DFT results

Crystal & Symmetry & System & Functional & Remark & Result & measured \\
\hline
Bi2O2Se & I4/mmm, no. 139 & - & PBE+D3(BJ) & - & calculated band gap 0.51 eV & - \\
Ca2OsH6 & Fm-3m & - & GGA-PBEsol & without LO-TO splitting & highest phonon wavenumber at q = 0 (without LO–TO splitting) 1940 1/cm & - \\
NiPtGeSi & Pm, no. 6 & +1% biaxial strain in the (100) plane & GGA-PBE & - & calculated band gap 0.00 eV & - \\
NiCoO4 & R-3m, no. 166 & - & PBE+D3(BJ) & - & magnetic moment 0.16 μ_B/atom & - \\
HgCdPBr & Pmm2, no. 25 & +1% uniaxial strain along [010] & GGA-PBEsol & - & longest Br bond length in the first coordination shell 3.074 Å; average strain perpendicular to the loading direction -0.358 % & - \\
MgLiN & Pnma, no. 62 & -1.5% biaxial strain in the (100) plane & PET-MAD-S 1.6 (machine-learned potential) & - & elastic strain energy 3.420 meV per atom; avg. in-plane stress (+ = tension) -3.701 GPa & - \\
Cs3BrI2 & P4/mmm, no. 123 & +1.5% biaxial strain in the (001) plane, other dimensions held & DFT-LDA & - & calculated smallest valence-to-conduction band gap at the same k-point 3.607 eV & - \\
wurtzite ZnS & - & +3% uniaxial strain along [1-100], other dimensions held & GGA-PBE & - & total (electronic + ionic) dielectric constant 9.7 & unstrained ZnS (sphalerite, F-43m): static permittivity = 8.3 (at 10^12 Hz) \\
Tl2CrMnCl6 & P4/mmm & - & PET-OMat-S (machine-learned potential) & - & lowest zone-center optical phonon frequency (negative if imaginary) 20.42 1/cm & - \\
NbTaLi2O6 & R-3, no. 148 & at 12 GPa & GGA-PBE & doubtful & directionally averaged hole effective mass (harmonic mean) 0.820 m0 & - \\
Sr4Cr6WO16 & C2 & - & r²SCAN & - & magnetic moment 0.00 μ_B/atom & - \\
Fe2BiTiO6 & R3, no. 146 & -2.25% uniaxial strain along [0001] & GGA-PBEsol & not the ground state & average strain perpendicular to the loading direction 0.626 % & - \\